Calculated properties

compound	symmetry	system	functional	remark	A_iso(¹³⁹La) [MHz]	anisotropic HF constant b of ¹³⁹La (defined by A∥ = a + 2b) [MHz]
hexagonal lanthanum(III) oxide	P-3m1	Y at the La position, charge -1, spin 1/2, about Cs symmetry, nucleus: La with 7 O at 2.32 to 2.75 Å, 3.87 Å from the atom with the most spin	r2SCAN on HSE06 geometries	hardly checked against measurements for such a metal; the defect's images may have set the spin's place; the orbital term is left out, and may be large; the isotropic part lacks core polarization	12.3	0.27